1. wurtzite GaN (P6_3mc, no. 186), magnesium in an interstitial position (Mg_i): DD-RSH-CAM shortest Mg–N separation, defect charge +2 2.02 Å
2. 2H-AlN, magnesium in an interstitial position (Mg_i): HSE06 hybrid DFT (remark: this charge state isn't settled) shortest Mg–N separation, defect charge +2 2.01 Å, shortest Mg–N separation, defect charge 0 2.00 Å
3. β-Si3N4, magnesium in an interstitial position (Mg_i): HSE06 hybrid DFT shortest Mg–N separation, defect charge +2 2.38 Å, shortest Mg–N separation, defect charge 0 2.06 Å
4. Al7BN8 (Cm, no. 8), magnesium in an interstitial position (Mg_i), ordered alloy: DD-RSH-CAM shortest Mg–N separation, defect charge +2 1.91 Å
5. InAl7N8 (Cm), Mg on Al's site, an ordered alloy, on the 2a site with 4 N neighbours at a mean 1.91 Å: r2SCAN meta-GGA shortest Mg–N separation, defect charge 0 2.03 Å, magnitude of the Mg displacement from its lattice site for defect charge 0 0.07 Å
6. w-InN, indium-site magnesium (Mg_In): r2SCAN meta-GGA shortest Mg–N separation, defect charge -1 2.09 Å, magnitude of the Mg displacement from its lattice site for defect charge -1 0.01 Å